DFT results

According to LAK, monoclinic Sr2Mg3ZnP4 (C2/m, No. 12) has a volume of 23 Å³/atom.